Calculated properties

* β-Si3N4(0001) with 6.0 × 10¹⁴ F/cm² and 6.0 × 10¹⁴ NH/cm², etch step (*N)2(*NH)SiF + CF4(g) → (*N)2SiF2 + *NH(CF3) (CF4 breaking the Si-N back bond (to *NH)), supercell cross-section 1.50 nm²: r2SCAN+rVV10 (remark: one edge is a state of the slab's back) energy of the highest occupied state of the initial slab, referenced to vacuum -6.26 eV, pre-reaction lowest unoccupied energy level of the slab with respect to vacuum -1.67 eV
* low-cristobalite SiO2(101) carrying 4.9 single (Q³) SiOH groups per 100 Å², reaction O-H* + [Cu(iPr-amd)]2 → O-Cu2(iPr-amd)* + HiPr-amd (first ligand exchange; iPr-amd = N,N'-diisopropylacetamidinato), slab area 1.63 nm² per cell: r2SCAN+rVV10 E_HOMO − E_vac of the slab after the reaction step with any gaseous product removed -4.38 eV, slab ε_LUMO referenced to the vacuum level (after the step, any evolved gas removed) -0.95 eV, Δμz per cell (z outward, surface after the step minus surface before, any gaseous product removed) 0.69 e Å
* H-Ge(110) surface with each top Ge atom singly terminated, etch step (*Ge)(*GeH)2Ge(OH) + HF(g) → (*Ge)(*GeH)GeF(OH) + *GeH2 (HF breaking the Ge-Ge chain bond), supercell cross-section 1.36 nm²: r2SCAN+rVV10 (remark: its k-points omit Γ, so the gap may be too wide) energy of the highest occupied state of the initial slab, referenced to vacuum -5.12 eV, pre-reaction lowest unoccupied energy level of the slab with respect to vacuum -3.00 eV
* F-terminated Si(100)-(2×1) (one F per dimer atom), etch step (*Si)2(*SiF)SiF → the surface without it + SiF2(g) (SiF2 leaving, with its neighbour's F; doped with As; As in place of a subsurface Si, two bonds from the site), supercell cross-section 1.18 nm²: r2SCAN+rVV10 (remark: for the first to leave a perfect terrace; for very heavy doping, and the dopant's effect is uncertain by about 0.1 eV; its k-points omit Γ, so the gap may be too wide) E_HOMO − E_vac of the slab (after the step, any gaseous product desorbed) -5.81 eV, position of the slab's lowest empty electronic level after the step and loss of any gaseous product (vacuum level set to zero) -5.62 eV
* fluorinated wurtzite ZnO(10-10) (11.9 F nm⁻²), etch step *ZnF + *O + HF(g) + HF(g) → *ZnF-F + *O-H + HF(g), where F is shared with Zn and Zn (HF splitting its H-F bond over ZnF and O, with a second HF as the proton's relay), initial-state d(Zn–O) = 1.88, 1.93, 1.99 Å, d(Zn–F) = 2.05 Å, 1.34 nm² surface cell: r2SCAN+rVV10 (remark: the surface is metastable, as it has a lower form) energy of the highest occupied state of the initial slab, referenced to vacuum -7.96 eV, pre-reaction lowest unoccupied energy level of the slab with respect to vacuum -6.21 eV, E_HOMO − E_vac of the slab (after the step, any gaseous product desorbed) -7.69 eV, position of the slab's lowest empty electronic level after the step and loss of any gaseous product (vacuum level set to zero) -6.00 eV
* (2×1) Si0.5Ge0.5(100) with one hydrogen atom chemisorbed on each atom of the surface dimers, etch step (*Ge)(*Si)GeF2 + HF(g) + H2O(g) → (*Ge)GeF3 + *SiH + H2O(g) (HF breaking the Ge-Si back bond, with H2O as the proton's relay; once the site has reacted with 1 HF), the Ge atom with initial neighbours F 1.75 Å, F 1.77 Å, Si 2.39 Å, Ge 2.43 Å, cleaving its 2.39 Å bond, 1.22 nm² slab cell: r2SCAN+rVV10 (remark: its k-points omit Γ, so the gap may be too wide; one random arrangement of the alloy) energy of the highest occupied state of the initial slab, referenced to vacuum -5.43 eV, pre-reaction lowest unoccupied energy level of the slab with respect to vacuum -3.69 eV, E_HOMO − E_vac of the slab (after the step, any gaseous product desorbed) -5.68 eV
* bare AlN(10-10), etch step SOCl2(g) → Cl (on 1 Al) + SOCl (on 1 Al and 1 N), with the surface's Al-N formed, and Al-N parted (SOCl2 breaking its S-Cl bond), 0.93 nm² cell: r2SCAN+rVV10 (remark: crowded by its periodic images) energy of the highest occupied state of the initial slab, referenced to vacuum -5.84 eV, pre-reaction lowest unoccupied energy level of the slab with respect to vacuum -2.73 eV